Calculated properties

Task: estimate the r²SCAN-L result for a neutral Ru-site vacancy (next to 6 Hf and 2 Nb) in Hf<sub>5</sub>NbRu<sub>6</sub> (Immm, No. 71) (24-atom supercell).
Answer: density of states within about 0.4 eV of the Fermi level 0.351 states/eV per atom

Task: estimate the rev-vdW-DF2 result for an ultrathin sheet of Sb<sub>2</sub>S<sub>2</sub>Te (R-3m, No. 166) (3 monolayers).
Answer: cleavage energy 0.34 J/m2

Task: estimate the PBEsol result for Zr<sub>2</sub>NbCN<sub>2</sub> (P-3m1, No. 164).
Answer: bulk modulus 278 GPa

Task: estimate the HSE06 result for the (100) surface of RbKMgH4 (I4mm) (6.1 Å film).
Answer: calculated band gap 3.11 eV

Q: What does TM give for the K<sub>2</sub>PbSnAs<sub>2</sub>(11-20) surface (P3m1, No. 156) (slab thickness = 4.2 Å)?
A: The ionization potential is 3.45 eV.

Q: What does HSE06 give for H<sub>6</sub>Cu<sub>3</sub>ZnO<sub>6</sub>Cl<sub>2</sub> (P-3m1, No. 164)?
A: The calculated widest gap near the Fermi level is 3.787 eV, the calculated gap between filled and empty levels is 3.787 eV and the largest spin moment on one atom is 0.743 μB.

Q: What does r²SCAN+SOC give for La<sub>3</sub>Au<sub>2</sub>Ag<sub>3</sub> (P31m, No. 157)?
A: The density of states within about 0.4 eV of the Fermi level is 0.714 states/eV per atom.

Q: What does PBEsol give for V8Mo (I4/mmm)?
A: The lowest optical phonon at the zone centre (negative if imaginary) is 147.5 cm⁻¹.

Q: What does LDA give for the CaMnF<sub>6</sub>(010) surface (C2/m, No. 12) (slab thickness = 8.6 Å)?
A: The magnetic moment is 0.38 μB/atom.

Task: estimate the r2SCAN result for the CoV(10-10) surface (P6<sub>3</sub>/mmc, No. 194) (slab thickness = 12.2 Å) (remark: doubtful).
Answer: magnetic moment 0.61 μB/atom

Q: What does vdW-DF give for the Hf<sub>3</sub>Ni<sub>2</sub>Zn<sub>9</sub>(001) surface (Immm, No. 71) (slab thickness = 10.9 Å)?
A: The work function is 3.15 eV.

Task: estimate the WC result for the Nb<sub>5</sub>In<sub>2</sub>(100) surface (C2/m, No. 12) (slab thickness = 9.9 Å) (remark: doubtful: it includes the strain energy of another functional's geometry).
Answer: surface energy 2.13 J/m2